First-principles data

interstitial C at the coincidence interface of NiAl(110) with bcc Ta(110), one solute atom per 0.70 nm², matched at 2:3 surface cells, rotated by 0°, Ta strained by 0.1% and 0.1% by r2SCAN meta-GGA (remark: not checked against measurements; an idealized interface, with no sites tried inside the Ta; the conductor would break within itself first) => E<sub>seg</sub>,FS (interstitial site in bulk NiAl, solute on the NiAl fracture surface, negative if favourable) -2.13 eV